DFT results

amorphous Ta2O5, reaction Ta-O + H2O → Ta-OH + H-O of one molecule with one Ta-O bond, at one 1.81 Å bond picked as typical, with the attacked Ta bonded to 5 O, and the leaving O to 2 Ta at an angle of 141° to the bond, at the transition state by r2SCAN+rVV10 (remark: a learned potential made the glass; the attacked bond doesn't fully break) => Bader charge on Ta at the site of attack 2.96 e, QTAIM charge of the leaving O atom -1.23 e, Bader charge q of the O from the incoming molecule -1.28 e, Bader charge on the transferred H atom 0.62 e